crystal & space group & system & theory & remark & density of states within about 0.2 eV of the Fermi energy [states/eV per atom] & spin polarization around the Fermi energy [%] & largest on-site spin moment [μ_B] \\
\hline
CoPdNi2 & P4/mmm & (110) surface, 3.6 Å film & HSE06 hybrid DFT & doubtful: the run may have ended in a false, metastable or unconverged electronic or spin state & 0.214 & -5.64 & 2.333 \\